Relaxed structures from a DFT study of Ag at the (11-22)[1-100] symmetric tilt grain boundary in hcp Ru

They can include metastable forms and reference structures, such as a clean host or a free molecule. Learned potentials proposed many of the starting structures, and made any amorphous part.

A periodic cell (AgRu175), relaxed in r2SCAN with the first 24 atoms held:
176
Lattice="9.3673 5.0477 0 0 10.0955 0 0 0 25.3809" pbc="T T T"
Ru 0.763 2.331 0
Ru 1.579 4.855 0
Ru 6.263 4.855 0
Ru 0.763 7.378 0
Ru 5.446 7.378 0
Ru 1.579 9.902 0
Ru 6.263 9.902 0
Ru 5.446 12.426 0
Ru 3.11 3.063 1.249
Ru 3.916 5.587 1.249
Ru 8.599 5.587 1.249
Ru 3.11 8.111 1.249
Ru 7.793 8.111 1.249
Ru 3.916 10.635 1.249
Ru 8.599 10.635 1.249
Ru 7.793 13.159 1.249
Ru 3.11 3.063 24.132
Ru 3.916 5.587 24.132
Ru 8.599 5.587 24.132
Ru 3.11 8.111 24.132
Ru 7.793 8.111 24.132
Ru 3.916 10.635 24.132
Ru 8.599 10.635 24.132
Ru 7.793 13.159 24.132
Ru 1.579 1.249 2.321
Ru 0.763 3.771 2.324
Ru 5.446 3.771 2.325
Ru 1.579 6.296 2.32
Ru 6.264 6.296 2.32
Ru 0.762 8.818 2.324
Ru 5.447 8.82 2.324
Ru 6.263 11.345 2.322
Ru 3.119 4.496 3.504
Ru 7.803 4.496 3.505
Ru 3.907 7.019 3.503
Ru 8.591 7.018 3.503
Ru 3.118 9.544 3.504
Ru 7.802 9.543 3.504
Ru 3.907 12.066 3.502
Ru 8.59 12.066 3.503
Ru 1.562 2.691 4.62
Ru 0.782 5.216 4.62
Ru 5.466 5.218 4.622
Ru 1.561 7.741 4.621
Ru 6.245 7.741 4.622
Ru 0.782 10.265 4.622
Ru 5.466 10.263 4.624
Ru 6.245 12.786 4.621
Ru 3.906 3.427 5.782
Ru 3.122 5.955 5.779
Ru 7.805 5.955 5.781
Ru 3.906 8.477 5.774
Ru 8.589 8.477 5.78
Ru 3.125 11.002 5.78
Ru 7.807 11.002 5.782
Ru 8.591 13.524 5.781
Ru 0.78 1.615 6.904
Ru 1.563 4.14 6.901
Ru 6.246 4.14 6.907
Ru 0.781 6.665 6.903
Ru 5.464 6.662 6.905
Ru 1.565 9.188 6.901
Ru 6.247 9.188 6.902
Ru 5.466 11.715 6.904
Ru 3.125 2.358 8.059
Ru 3.906 4.877 8.056
Ru 8.586 4.875 8.061
Ru 3.126 7.402 8.061
Ru 7.809 7.404 8.066
Ru 3.902 9.93 8.074
Ru 8.591 9.923 8.062
Ru 7.808 12.452 8.062
Ru 0.778 3.078 9.181
Ru 5.464 3.076 9.194
Ru 1.566 5.597 9.175
Ru 6.255 5.599 9.177
Ru 0.78 8.114 9.181
Ru 5.463 8.119 9.184
Ru 1.57 10.647 9.179
Ru 6.252 10.647 9.178
Ru 3.099 3.824 10.331
Ru 3.918 11.343 10.322
Ru 3.924 6.311 10.368
Ru 8.62 6.325 10.364
Ru 3.109 8.833 10.359
Ru 7.795 8.846 10.367
Ru 8.602 11.373 10.373
Ru 7.797 13.902 10.362
Ru 1.537 1.961 11.441
Ru 0.777 4.508 11.438
Ru 5.475 4.537 11.428
Ru 1.575 7.032 11.436
Ru 6.265 7.033 11.436
Ru 0.769 9.545 11.437
Ru 5.45 9.553 11.442
Ru 6.306 12.066 11.425
Ag 3.93 2.656 12.691
Ru 7.806 5.24 12.691
Ru 3.112 5.274 12.692
Ru 3.921 7.753 12.692
Ru 8.605 7.767 12.692
Ru 3.085 10.219 12.691
Ru 7.797 10.278 12.692
Ru 8.617 12.805 12.692
Ru 1.54 1.963 13.941
Ru 0.777 4.507 13.943
Ru 1.577 7.034 13.945
Ru 6.268 7.035 13.946
Ru 0.769 9.545 13.945
Ru 5.45 9.553 13.939
Ru 5.476 4.537 13.953
Ru 6.307 12.067 13.957
Ru 3.925 6.309 15.013
Ru 8.62 6.325 15.018
Ru 3.109 8.832 15.024
Ru 7.795 8.846 15.017
Ru 8.603 11.372 15.009
Ru 7.797 13.901 15.022
Ru 3.099 3.825 15.053
Ru 3.918 11.342 15.06
Ru 0.778 3.078 16.202
Ru 5.463 3.076 16.188
Ru 1.566 5.597 16.208
Ru 6.255 5.599 16.204
Ru 0.778 8.113 16.202
Ru 5.462 8.119 16.198
Ru 1.57 10.646 16.203
Ru 6.251 10.646 16.204
Ru 3.124 2.359 17.322
Ru 3.907 4.878 17.326
Ru 8.588 4.877 17.32
Ru 3.126 7.402 17.32
Ru 7.809 7.404 17.315
Ru 3.904 9.931 17.307
Ru 8.592 9.925 17.319
Ru 7.808 12.452 17.318
Ru 0.779 1.617 18.479
Ru 1.563 4.142 18.481
Ru 6.247 4.141 18.474
Ru 0.781 6.666 18.479
Ru 5.463 6.662 18.477
Ru 1.565 9.19 18.481
Ru 6.247 9.19 18.479
Ru 5.465 11.716 18.479
Ru 3.907 3.427 19.599
Ru 3.123 5.954 19.602
Ru 7.806 5.954 19.6
Ru 3.907 8.477 19.607
Ru 8.589 8.477 19.6
Ru 3.125 11.002 19.601
Ru 7.807 11.001 19.6
Ru 8.592 13.524 19.599
Ru 1.563 2.69 20.762
Ru 0.781 5.215 20.762
Ru 5.466 5.216 20.76
Ru 1.563 7.741 20.761
Ru 6.247 7.74 20.761
Ru 0.781 10.263 20.761
Ru 5.466 10.261 20.758
Ru 6.247 12.786 20.761
Ru 3.12 4.497 21.877
Ru 7.803 4.497 21.876
Ru 3.909 7.02 21.878
Ru 8.593 7.02 21.878
Ru 3.12 9.544 21.877
Ru 7.803 9.544 21.877
Ru 3.909 12.066 21.878
Ru 8.592 12.068 21.878
Ru 1.58 1.25 23.058
Ru 0.763 3.773 23.057
Ru 5.446 3.772 23.057
Ru 1.58 6.298 23.06
Ru 6.264 6.298 23.059
Ru 0.762 8.82 23.057
Ru 5.447 8.821 23.058
Ru 6.264 11.347 23.058

A periodic cell (AgRu175), relaxed in r2SCAN with the first 24 atoms held:
176
Lattice="9.3673 5.0477 0 0 10.0955 0 0 0 25.3809" pbc="T T T"
Ru 0.763 2.331 0
Ru 1.579 4.855 0
Ru 6.263 4.855 0
Ru 0.763 7.378 0
Ru 5.446 7.378 0
Ru 1.579 9.902 0
Ru 6.263 9.902 0
Ru 5.446 12.426 0
Ru 3.11 3.063 1.249
Ru 3.916 5.587 1.249
Ru 8.599 5.587 1.249
Ru 3.11 8.111 1.249
Ru 7.793 8.111 1.249
Ru 3.916 10.635 1.249
Ru 8.599 10.635 1.249
Ru 7.793 13.159 1.249
Ru 3.11 3.063 24.132
Ru 3.916 5.587 24.132
Ru 8.599 5.587 24.132
Ru 3.11 8.111 24.132
Ru 7.793 8.111 24.132
Ru 3.916 10.635 24.132
Ru 8.599 10.635 24.132
Ru 7.793 13.159 24.132
Ru 1.579 1.25 2.321
Ru 0.763 3.772 2.324
Ru 5.448 3.774 2.324
Ru 1.579 6.3 2.321
Ru 6.263 6.299 2.324
Ru 0.763 8.821 2.324
Ru 5.446 8.818 2.325
Ru 6.263 11.343 2.32
Ru 3.118 4.498 3.501
Ru 7.802 4.497 3.504
Ru 3.909 7.021 3.498
Ru 8.589 7.02 3.502
Ru 3.121 9.545 3.504
Ru 7.803 9.544 3.505
Ru 3.909 12.063 3.504
Ru 8.592 12.067 3.503
Ru 1.561 2.692 4.619
Ru 0.783 5.219 4.621
Ru 5.467 5.213 4.625
Ru 1.563 7.742 4.618
Ru 6.243 7.742 4.617
Ru 0.782 10.264 4.62
Ru 5.468 10.27 4.619
Ru 6.247 12.787 4.625
Ru 3.908 3.434 5.77
Ru 3.125 5.957 5.783
Ru 7.807 5.958 5.781
Ru 3.906 8.48 5.795
Ru 8.593 8.48 5.78
Ru 3.123 11.009 5.773
Ru 7.807 11.005 5.782
Ru 8.592 13.525 5.778
Ru 0.78 1.623 6.901
Ru 1.563 4.146 6.895
Ru 6.253 4.141 6.896
Ru 0.78 6.657 6.906
Ru 5.469 6.665 6.905
Ru 1.566 9.191 6.902
Ru 6.25 9.19 6.901
Ru 5.464 11.71 6.911
Ru 3.118 2.389 8.028
Ru 3.904 9.909 8.026
Ru 3.907 4.875 8.07
Ru 8.604 4.88 8.064
Ru 3.128 7.399 8.066
Ru 7.812 7.402 8.063
Ru 8.58 9.927 8.073
Ru 7.812 12.456 8.063
Ru 0.79 3.072 9.182
Ru 5.487 3.115 9.156
Ru 1.567 5.604 9.182
Ru 6.257 5.601 9.182
Ru 0.782 8.119 9.188
Ru 5.464 8.115 9.186
Ru 1.547 10.635 9.164
Ru 6.279 10.634 9.18
Ru 3.09 3.846 10.358
Ru 3.925 6.316 10.366
Ru 8.609 6.322 10.363
Ru 3.112 8.791 10.395
Ru 7.797 8.841 10.365
Ag 3.919 11.37 10.379
Ru 8.608 11.37 10.367
Ru 7.798 13.894 10.367
Ru 0.772 4.51 11.444
Ru 5.449 4.498 11.441
Ru 6.277 7.018 11.445
Ru 0.773 9.555 11.438
Ru 1.534 1.978 11.469
Ru 1.574 7.032 11.453
Ru 5.504 9.482 11.462
Ru 6.318 12.096 11.465
Ru 3.908 2.717 12.75
Ru 3.109 5.235 12.694
Ru 7.794 5.232 12.701
Ru 3.928 7.76 12.698
Ru 8.62 7.754 12.685
Ru 7.792 10.277 12.706
Ru 8.601 12.799 12.681
Ru 3.091 10.254 12.754
Ru 0.768 4.507 13.946
Ru 5.459 4.507 13.947
Ru 1.572 7.024 13.945
Ru 6.259 7.031 13.946
Ru 0.764 9.549 13.946
Ru 5.441 9.552 13.947
Ru 6.254 12.076 13.95
Ru 1.579 1.985 13.955
Ru 3.112 3.792 15.018
Ru 3.926 6.321 15.028
Ru 8.604 6.316 15.024
Ru 3.104 8.844 15.021
Ru 7.793 8.837 15.018
Ru 3.923 11.365 15.03
Ru 8.608 11.365 15.026
Ru 7.787 13.891 15.019
Ru 0.774 3.073 16.202
Ru 5.462 3.075 16.206
Ru 1.567 5.594 16.202
Ru 6.251 5.596 16.202
Ru 0.776 8.12 16.201
Ru 5.46 8.119 16.203
Ru 1.562 10.643 16.204
Ru 6.25 10.641 16.204
Ru 3.123 2.353 17.32
Ru 3.903 4.877 17.321
Ru 8.588 4.876 17.319
Ru 3.123 7.397 17.322
Ru 7.806 7.402 17.319
Ru 3.903 9.924 17.324
Ru 8.588 9.927 17.32
Ru 7.806 12.448 17.319
Ru 0.779 1.616 18.48
Ru 1.563 4.14 18.48
Ru 6.248 4.14 18.481
Ru 0.779 6.663 18.48
Ru 5.463 6.665 18.48
Ru 1.562 9.185 18.479
Ru 6.246 9.187 18.48
Ru 5.462 11.712 18.48
Ru 3.906 3.429 19.602
Ru 3.122 5.952 19.602
Ru 7.806 5.952 19.601
Ru 3.905 8.475 19.601
Ru 8.589 8.475 19.602
Ru 3.122 10.999 19.6
Ru 7.805 10.999 19.6
Ru 8.589 13.523 19.601
Ru 1.562 2.69 20.762
Ru 0.781 5.214 20.761
Ru 5.464 5.214 20.762
Ru 1.562 7.738 20.763
Ru 6.246 7.738 20.762
Ru 0.781 10.263 20.761
Ru 5.465 10.262 20.761
Ru 6.246 12.785 20.762
Ru 3.119 4.496 21.877
Ru 7.802 4.496 21.877
Ru 3.908 7.019 21.879
Ru 8.592 7.02 21.878
Ru 3.119 9.543 21.877
Ru 7.803 9.544 21.877
Ru 3.908 12.067 21.878
Ru 8.592 12.067 21.878
Ru 1.58 1.25 23.059
Ru 0.762 3.772 23.058
Ru 5.446 3.772 23.058
Ru 1.58 6.297 23.059
Ru 6.263 6.298 23.059
Ru 0.762 8.82 23.058
Ru 5.446 8.819 23.057
Ru 6.263 11.345 23.059

A periodic cell (AgRu175), relaxed in r2SCAN with the first 24 atoms held:
176
Lattice="9.3673 5.0477 0 0 10.0955 0 0 0 25.3809" pbc="T T T"
Ru 0.763 2.331 0
Ru 1.579 4.855 0
Ru 6.263 4.855 0
Ru 0.763 7.378 0
Ru 5.446 7.378 0
Ru 1.579 9.902 0
Ru 6.263 9.902 0
Ru 5.446 12.426 0
Ru 3.11 3.063 1.249
Ru 3.916 5.587 1.249
Ru 8.599 5.587 1.249
Ru 3.11 8.111 1.249
Ru 7.793 8.111 1.249
Ru 3.916 10.635 1.249
Ru 8.599 10.635 1.249
Ru 7.793 13.159 1.249
Ru 3.11 3.063 24.132
Ru 3.916 5.587 24.132
Ru 8.599 5.587 24.132
Ru 3.11 8.111 24.132
Ru 7.793 8.111 24.132
Ru 3.916 10.635 24.132
Ru 8.599 10.635 24.132
Ru 7.793 13.159 24.132
Ru 1.578 1.249 2.32
Ru 0.762 3.773 2.322
Ru 5.446 3.773 2.324
Ru 1.58 6.297 2.32
Ru 6.263 6.297 2.321
Ru 0.762 8.82 2.322
Ru 5.446 8.82 2.323
Ru 6.262 11.345 2.32
Ru 3.118 4.498 3.504
Ru 7.801 4.497 3.503
Ru 3.906 7.022 3.504
Ru 8.591 7.019 3.501
Ru 3.117 9.543 3.505
Ru 7.801 9.544 3.504
Ru 3.906 12.067 3.502
Ru 8.589 12.07 3.503
Ru 1.561 2.689 4.62
Ru 0.781 5.22 4.618
Ru 5.463 5.22 4.621
Ru 1.561 7.743 4.614
Ru 6.242 7.741 4.621
Ru 0.784 10.266 4.621
Ru 5.465 10.266 4.622
Ru 6.245 12.789 4.622
Ru 3.905 3.431 5.784
Ru 3.121 5.953 5.783
Ru 7.804 5.954 5.78
Ru 3.903 8.48 5.775
Ru 8.588 8.479 5.779
Ru 3.122 11.009 5.779
Ru 7.804 11.004 5.781
Ru 8.589 13.528 5.773
Ru 0.775 1.624 6.893
Ru 1.561 4.143 6.894
Ru 6.245 4.14 6.902
Ru 0.779 6.669 6.902
Ru 5.465 6.668 6.905
Ru 1.56 9.192 6.916
Ru 6.248 9.192 6.902
Ru 5.462 11.717 6.905
Ru 3.121 2.355 8.069
Ru 3.905 4.882 8.055
Ru 8.587 4.88 8.064
Ru 3.129 7.41 8.063
Ru 7.805 7.409 8.054
Ru 3.903 9.93 8.062
Ru 8.582 9.93 8.052
Ru 7.805 12.446 8.063
Ru 1.565 10.626 9.139
Ru 0.77 3.11 9.153
Ru 5.464 3.084 9.184
Ru 1.57 5.603 9.181
Ru 6.268 5.601 9.188
Ru 0.777 8.119 9.182
Ru 5.463 8.127 9.185
Ru 6.242 10.649 9.196
Ru 3.131 3.857 10.336
Ru 8.554 6.294 10.331
Ru 3.955 11.368 10.338
Ru 3.924 6.328 10.361
Ru 3.107 8.844 10.371
Ru 7.798 8.838 10.364
Ru 8.602 11.367 10.365
Ru 7.79 13.883 10.368
Ag 1.558 1.978 11.446
Ru 5.454 4.514 11.447
Ru 0.75 4.554 11.424
Ru 1.575 7.034 11.44
Ru 6.263 7.036 11.445
Ru 5.452 9.549 11.443
Ru 6.256 12.076 11.443
Ru 0.773 9.516 11.46
Ru 3.954 2.702 12.725
Ru 3.112 5.228 12.68
Ru 7.788 5.236 12.688
Ru 3.929 7.751 12.697
Ru 8.582 7.763 12.727
Ru 3.145 10.266 12.727
Ru 7.78 10.285 12.698
Ru 8.6 12.802 12.699
Ru 0.777 4.5 13.937
Ru 5.465 4.508 13.944
Ru 1.581 7.024 13.943
Ru 6.272 7.033 13.945
Ru 0.775 9.54 13.941
Ru 5.445 9.55 13.947
Ru 6.26 12.077 13.949
Ru 1.576 1.979 14.022
Ru 3.115 3.8 15.025
Ru 3.925 6.314 15.019
Ru 8.61 6.314 15.021
Ru 3.11 8.83 15.024
Ru 7.793 8.845 15.029
Ru 3.929 11.369 15.03
Ru 8.611 11.361 15.018
Ru 7.793 13.887 15.023
Ru 0.78 3.078 16.212
Ru 5.465 3.074 16.204
Ru 1.57 5.595 16.201
Ru 6.253 5.595 16.203
Ru 0.783 8.118 16.202
Ru 5.463 8.118 16.201
Ru 1.566 10.646 16.198
Ru 6.255 10.642 16.203
Ru 3.127 2.354 17.322
Ru 3.908 4.875 17.319
Ru 8.59 4.875 17.322
Ru 3.126 7.4 17.319
Ru 7.809 7.399 17.321
Ru 3.906 9.923 17.324
Ru 8.591 9.918 17.317
Ru 7.811 12.451 17.319
Ru 0.783 1.612 18.48
Ru 1.565 4.139 18.484
Ru 6.25 4.139 18.481
Ru 0.782 6.663 18.48
Ru 5.466 6.662 18.48
Ru 1.567 9.185 18.486
Ru 6.249 9.187 18.481
Ru 5.467 11.71 18.48
Ru 3.909 3.427 19.602
Ru 3.124 5.952 19.602
Ru 7.808 5.95 19.601
Ru 3.909 8.474 19.601
Ru 8.592 8.475 19.602
Ru 3.124 10.999 19.602
Ru 7.808 10.998 19.6
Ru 8.592 13.521 19.6
Ru 1.564 2.69 20.763
Ru 0.782 5.214 20.761
Ru 5.467 5.214 20.761
Ru 1.564 7.737 20.764
Ru 6.248 7.737 20.763
Ru 0.782 10.261 20.761
Ru 5.466 10.262 20.761
Ru 6.248 12.785 20.763
Ru 3.121 4.496 21.877
Ru 7.804 4.495 21.877
Ru 3.909 7.018 21.879
Ru 8.593 7.019 21.878
Ru 3.121 9.543 21.878
Ru 7.804 9.544 21.878
Ru 3.909 12.066 21.878
Ru 8.593 12.066 21.879
Ru 1.581 1.249 23.059
Ru 0.763 3.772 23.058
Ru 5.446 3.772 23.058
Ru 1.581 6.298 23.058
Ru 6.265 6.298 23.059
Ru 0.763 8.819 23.059
Ru 5.447 8.819 23.058
Ru 6.264 11.345 23.059

A periodic cell (AgRu175), relaxed in r2SCAN with the first 24 atoms held:
176
Lattice="9.3673 5.0477 0 0 10.0955 0 0 0 25.3809" pbc="T T T"
Ru 0.763 2.331 0
Ru 1.579 4.855 0
Ru 6.263 4.855 0
Ru 0.763 7.378 0
Ru 5.446 7.378 0
Ru 1.579 9.902 0
Ru 6.263 9.902 0
Ru 5.446 12.426 0
Ru 3.11 3.063 1.249
Ru 3.916 5.587 1.249
Ru 8.599 5.587 1.249
Ru 3.11 8.111 1.249
Ru 7.793 8.111 1.249
Ru 3.916 10.635 1.249
Ru 8.599 10.635 1.249
Ru 7.793 13.159 1.249
Ru 3.11 3.063 24.132
Ru 3.916 5.587 24.132
Ru 8.599 5.587 24.132
Ru 3.11 8.111 24.132
Ru 7.793 8.111 24.132
Ru 3.916 10.635 24.132
Ru 8.599 10.635 24.132
Ru 7.793 13.159 24.132
Ru 1.578 1.249 2.32
Ru 0.761 3.765 2.324
Ru 5.448 3.772 2.324
Ru 1.579 6.297 2.317
Ru 6.262 6.297 2.321
Ru 0.762 8.822 2.317
Ru 5.444 8.819 2.325
Ru 6.264 11.345 2.32
Ru 3.121 4.495 3.504
Ru 7.804 4.498 3.501
Ru 3.908 7.019 3.502
Ru 8.59 7.021 3.501
Ru 3.117 9.545 3.5
Ru 7.802 9.543 3.507
Ru 3.908 12.064 3.502
Ru 8.589 12.062 3.506
Ru 1.561 2.697 4.613
Ru 0.781 5.219 4.612
Ru 5.464 5.218 4.622
Ru 1.56 7.741 4.619
Ru 6.245 7.74 4.621
Ru 0.784 10.264 4.639
Ru 5.465 10.263 4.621
Ru 6.245 12.789 4.622
Ru 3.909 3.434 5.776
Ru 3.126 5.958 5.772
Ru 7.808 5.956 5.781
Ru 3.906 8.468 5.782
Ru 8.591 8.477 5.787
Ru 3.12 11.005 5.783
Ru 7.799 11.004 5.775
Ru 8.585 13.523 5.782
Ru 0.782 1.596 6.872
Ru 6.247 4.141 6.906
Ru 1.577 4.176 6.857
Ru 0.78 6.661 6.909
Ru 5.475 6.665 6.919
Ru 1.563 9.183 6.907
Ru 6.243 9.193 6.902
Ru 5.448 11.714 6.911
Ru 3.16 2.337 8.046
Ru 7.768 7.389 8.047
Ru 8.562 9.97 8.034
Ru 3.898 4.871 8.066
Ru 8.589 4.874 8.076
Ru 3.127 7.407 8.065
Ru 3.905 9.913 8.069
Ru 7.803 12.458 8.066
Ag 0.768 3.068 9.172
Ru 5.462 3.07 9.191
Ru 1.579 5.646 9.175
Ru 6.248 5.589 9.189
Ru 0.776 8.116 9.19
Ru 5.465 8.116 9.189
Ru 1.577 10.587 9.207
Ru 6.247 10.643 9.187
Ru 3.135 3.796 10.387
Ru 3.919 6.32 10.366
Ru 8.58 6.263 10.402
Ru 3.108 8.834 10.377
Ru 7.752 8.849 10.388
Ru 3.921 11.364 10.373
Ru 8.613 11.357 10.367
Ru 7.786 13.874 10.375
Ru 5.431 4.499 11.441
Ru 5.465 9.543 11.439
Ru 6.259 12.067 11.449
Ru 1.581 1.97 11.478
Ru 0.774 4.492 11.48
Ru 1.572 7.021 11.452
Ru 6.25 7.015 11.453
Ru 0.769 9.548 11.457
Ru 3.933 2.705 12.709
Ru 3.115 5.231 12.702
Ru 7.787 5.232 12.704
Ru 3.922 7.763 12.698
Ru 8.604 7.753 12.701
Ru 3.103 10.286 12.707
Ru 7.784 10.278 12.701
Ru 8.604 12.799 12.702
Ru 0.769 4.509 13.946
Ru 5.459 4.503 13.945
Ru 1.579 7.027 13.947
Ru 6.259 7.029 13.948
Ru 5.451 9.551 13.944
Ru 6.265 12.075 13.948
Ru 1.576 1.98 13.951
Ru 0.772 9.55 13.952
Ru 3.107 3.794 15.026
Ru 3.925 6.315 15.024
Ru 8.606 6.318 15.026
Ru 3.106 8.839 15.021
Ru 7.792 8.84 15.024
Ru 3.925 11.364 15.025
Ru 8.607 11.367 15.027
Ru 7.793 13.886 15.023
Ru 0.779 3.071 16.2
Ru 5.462 3.072 16.201
Ru 1.568 5.595 16.205
Ru 6.251 5.594 16.203
Ru 0.779 8.117 16.202
Ru 5.462 8.119 16.202
Ru 1.567 10.642 16.208
Ru 6.251 10.641 16.203
Ru 3.125 2.352 17.319
Ru 3.905 4.876 17.319
Ru 8.589 4.875 17.321
Ru 3.126 7.402 17.321
Ru 7.808 7.4 17.319
Ru 3.906 9.923 17.32
Ru 8.589 9.925 17.321
Ru 7.807 12.447 17.32
Ru 0.78 1.615 18.48
Ru 1.564 4.139 18.48
Ru 6.248 4.139 18.48
Ru 0.78 6.662 18.481
Ru 5.465 6.663 18.48
Ru 1.564 9.186 18.48
Ru 6.248 9.186 18.48
Ru 5.464 11.711 18.48
Ru 3.907 3.427 19.601
Ru 3.123 5.951 19.6
Ru 7.807 5.952 19.602
Ru 3.907 8.474 19.602
Ru 8.59 8.475 19.601
Ru 3.123 10.999 19.601
Ru 7.806 11 19.6
Ru 8.59 13.522 19.601
Ru 1.563 2.69 20.762
Ru 0.782 5.214 20.761
Ru 5.465 5.214 20.761
Ru 1.563 7.737 20.763
Ru 6.247 7.737 20.763
Ru 0.782 10.262 20.761
Ru 5.465 10.261 20.761
Ru 6.247 12.786 20.762
Ru 3.119 4.496 21.878
Ru 7.803 4.495 21.877
Ru 3.908 7.019 21.878
Ru 8.593 7.018 21.879
Ru 3.119 9.543 21.878
Ru 7.803 9.543 21.878
Ru 3.909 12.066 21.878
Ru 8.592 12.067 21.878
Ru 1.58 1.25 23.058
Ru 0.762 3.772 23.058
Ru 5.446 3.772 23.058
Ru 1.58 6.297 23.059
Ru 6.264 6.297 23.059
Ru 0.762 8.82 23.057
Ru 5.446 8.819 23.057
Ru 6.264 11.345 23.059

A slab (AgRu176), relaxed in r2SCAN with the first 24 atoms held:
177
Lattice="9.3673 5.0477 0 0 10.0955 0 0 0 36.82" pbc="T T F"
Ru 3.11 3.058 16.586
Ru 3.917 5.582 16.586
Ru 8.601 5.582 16.586
Ru 3.11 8.106 16.586
Ru 7.793 8.106 16.586
Ru 3.917 10.629 16.586
Ru 8.601 10.63 16.586
Ru 7.793 13.153 16.586
Ru 0.765 2.327 17.836
Ru 1.579 4.851 17.836
Ru 6.262 4.851 17.836
Ru 0.765 7.375 17.836
Ru 5.448 7.375 17.836
Ru 1.579 9.899 17.836
Ru 6.262 9.899 17.836
Ru 5.448 12.423 17.836
Ru 3.112 3.066 19.086
Ru 3.915 5.59 19.086
Ru 8.599 5.59 19.086
Ru 3.112 8.114 19.086
Ru 7.795 8.114 19.086
Ru 3.915 10.637 19.086
Ru 8.599 10.637 19.086
Ru 7.795 13.161 19.086
Ag 3.12 10.204 5.095
Ru 1.52 2.018 6.477
Ru 0.796 4.51 6.501
Ru 5.489 4.513 6.493
Ru 1.531 7.042 6.489
Ru 6.231 7.039 6.497
Ru 5.516 9.546 6.487
Ru 0.776 9.565 6.487
Ru 6.237 12.081 6.484
Ru 3.135 3.804 7.475
Ru 3.891 6.319 7.474
Ru 8.57 6.335 7.473
Ru 3.147 8.829 7.484
Ru 7.83 8.858 7.476
Ru 3.903 11.392 7.476
Ru 8.572 11.382 7.472
Ru 7.822 13.903 7.471
Ru 5.449 3.057 8.64
Ru 1.581 5.584 8.644
Ru 6.265 5.579 8.644
Ru 0.763 8.104 8.644
Ru 5.447 8.102 8.648
Ru 1.577 10.634 8.632
Ru 6.266 10.635 8.641
Ru 0.76 3.067 8.66
Ru 3.129 2.357 9.765
Ru 3.894 4.882 9.758
Ru 8.581 4.882 9.759
Ru 3.134 7.412 9.759
Ru 7.814 7.407 9.765
Ru 3.894 9.936 9.762
Ru 8.582 9.93 9.764
Ru 7.813 12.453 9.763
Ru 0.781 1.607 10.928
Ru 1.567 4.134 10.935
Ru 6.247 4.131 10.929
Ru 0.781 6.659 10.932
Ru 5.462 6.656 10.931
Ru 1.565 9.181 10.925
Ru 6.248 9.179 10.931
Ru 5.464 11.702 10.93
Ru 3.906 3.427 12.054
Ru 3.122 5.95 12.056
Ru 7.806 5.95 12.051
Ru 3.905 8.476 12.053
Ru 8.589 8.475 12.053
Ru 3.121 10.999 12.053
Ru 7.806 10.999 12.053
Ru 8.588 13.523 12.052
Ru 1.561 2.684 13.21
Ru 0.782 5.209 13.211
Ru 5.467 5.208 13.21
Ru 1.561 7.732 13.211
Ru 6.245 7.731 13.21
Ru 0.783 10.255 13.209
Ru 5.466 10.256 13.21
Ru 6.245 12.779 13.21
Ru 3.119 4.491 14.331
Ru 7.803 4.49 14.332
Ru 3.91 7.012 14.333
Ru 8.594 7.012 14.332
Ru 3.12 9.537 14.331
Ru 7.803 9.537 14.332
Ru 3.91 12.061 14.333
Ru 8.593 12.061 14.333
Ru 1.58 1.246 15.513
Ru 0.764 3.768 15.512
Ru 5.449 3.768 15.511
Ru 1.579 6.293 15.513
Ru 6.263 6.293 15.513
Ru 0.765 8.816 15.511
Ru 5.449 8.815 15.511
Ru 6.263 11.341 15.514
Ru 1.581 1.254 20.163
Ru 0.763 3.777 20.164
Ru 5.446 3.777 20.164
Ru 1.581 6.302 20.162
Ru 6.264 6.302 20.163
Ru 0.762 8.825 20.163
Ru 5.446 8.825 20.164
Ru 6.264 11.35 20.163
Ru 3.121 4.498 21.344
Ru 7.805 4.498 21.344
Ru 3.908 7.021 21.343
Ru 8.592 7.021 21.342
Ru 3.121 9.546 21.344
Ru 7.805 9.545 21.344
Ru 3.908 12.069 21.343
Ru 8.592 12.069 21.343
Ru 1.563 2.693 22.461
Ru 0.782 5.217 22.461
Ru 5.466 5.217 22.462
Ru 1.563 7.741 22.461
Ru 6.247 7.741 22.461
Ru 0.782 10.265 22.462
Ru 5.466 10.265 22.462
Ru 6.247 12.788 22.461
Ru 3.906 3.428 23.618
Ru 3.122 5.952 23.62
Ru 7.806 5.951 23.619
Ru 3.906 8.475 23.618
Ru 8.59 8.475 23.618
Ru 3.122 10.999 23.62
Ru 7.806 10.999 23.62
Ru 8.59 13.523 23.618
Ru 0.784 1.632 24.754
Ru 1.56 4.155 24.753
Ru 6.243 4.155 24.753
Ru 0.784 6.679 24.754
Ru 5.467 6.679 24.754
Ru 1.56 9.203 24.753
Ru 6.243 9.203 24.753
Ru 5.467 11.727 24.754
Ru 3.12 2.345 25.89
Ru 3.908 4.869 25.89
Ru 8.592 4.868 25.89
Ru 3.12 7.393 25.89
Ru 7.804 7.393 25.89
Ru 3.908 9.916 25.89
Ru 8.592 9.916 25.89
Ru 7.804 12.44 25.89
Ru 0.791 3.092 27.05
Ru 5.474 3.092 27.05
Ru 1.554 5.616 27.052
Ru 6.238 5.616 27.052
Ru 0.791 8.139 27.05
Ru 5.474 8.139 27.05
Ru 1.554 10.663 27.052
Ru 6.238 10.663 27.052
Ru 3.105 3.795 28.171
Ru 3.923 6.319 28.172
Ru 8.607 6.319 28.172
Ru 3.105 8.842 28.171
Ru 7.789 8.842 28.171
Ru 3.923 11.367 28.172
Ru 8.607 11.367 28.172
Ru 7.789 13.89 28.171
Ru 1.546 2.014 29.343
Ru 0.8 4.538 29.342
Ru 5.484 4.538 29.342
Ru 1.546 7.061 29.343
Ru 6.229 7.061 29.343
Ru 0.8 9.586 29.342
Ru 5.484 9.586 29.342
Ru 6.229 12.109 29.343
Ru 3.881 2.73 30.319
Ru 3.148 5.25 30.32
Ru 7.832 5.249 30.32
Ru 3.881 7.777 30.319
Ru 8.564 7.777 30.319
Ru 3.148 10.297 30.32
Ru 7.832 10.297 30.32
Ru 8.564 12.825 30.319
